Calculated properties

* HfTa2Ge2Si4 (space group C222): MACE-MPA-0 (machine-learned potential) minimum optical phonon frequency ω_min at the Γ point (imaginary modes negative) 103.7 cm-1
* Ta2Mo4C3N3 (space group P3m1, trigonal): DFT-PBEsol bulk modulus B_0 360 GPa